Mn5Si3-type Y5Si3, under uniaxial strain of -0.5% in the [0001] direction by PBEsol => volume 23.8 Å³/atom
TiMoN2 (P-6), -1% uniaxial strain along [11-20] by PET-OMat-S (machine-learned potential) => energy relative to the unstrained cell 1.031 meV/atom, uniaxial stress, positive in tension -3.193 GPa
ordered Sn0.5Ge0.5 (C2/m), (001) plane strained biaxially by +2.25%, remaining dimensions unchanged by optB86b-vdW => theoretical band gap 0.00 eV
Pb2SnS3 (I4/mmm), under uniaxial strain of +0.75% in the [001] direction by SCAN => energy relative to the unstrained cell 0.601 meV/atom, uniaxial stress, positive in tension 1.029 GPa
Ga2AlP2Sb (P3m1) by r²SCAN => lowest optical phonon at the zone centre (negative if imaginary) 57.31 cm⁻¹
Sr2MgB2O6 (C2/m), -0.75% biaxial strain in the (010) plane by PBE => mean electron mass 0.51 m_e
Tl3CuNa4 (P-4m2) by PBE => density of states within about 0.2 eV of the Fermi level 0.393 states/eV per atom
InSb3Se2Te4 (Pm) by PBE+D3(BJ) => energy of formation -0.22 eV/atom
IrCo (R-3m), -1.6% biaxial strain in the (11-20) plane by PBE => net moment 0.00 μB/atom
Ga3PAsSb (P3m1) by MACE-MPA-0 (machine-learned potential) => bulk modulus 58 GPa
In7Cu2Ag2Au (P2), pressure: 2 GPa by LAK => density of states within about 0.4 eV of the Fermi level 0.340 states/eV per atom
Sr2NbZrO6 (P4/mmm) by SevenNet-0 (machine-learned potential) => lowest optical phonon at the zone centre (negative if imaginary) -38.49 cm⁻¹
Pt3NiGe2Si2 (Pm), +2.4% uniaxial strain along [001] by r²SCAN => density of states within about 0.4 eV of the Fermi level 0.299 states/eV per atom, energy relative to the unstrained cell 3.818 meV/atom, uniaxial stress, positive in tension 3.126 GPa
Fe2Co3Pt3 (Pmmm) by MACE-MPA-0 (machine-learned potential) => shear modulus (Hill average) 96.35 GPa, Young's modulus (Hill average) 250.7 GPa
IrTbSi2 (Immm), under uniaxial strain of -3% in the [100] direction by PBE => theoretical band gap 0.00 eV
CoBr2, free-standing 2D crystal, ε = +2.4% along the shortest lattice translation, zero transverse strain by PBEsol => work function 5.73 eV